Computed values

- TiNbVIr [F4̄3m]: MACE-MPA-0 (machine-learned potential) (remark: without LO-TO splitting) highest Γ-point phonon frequency 227 cm-1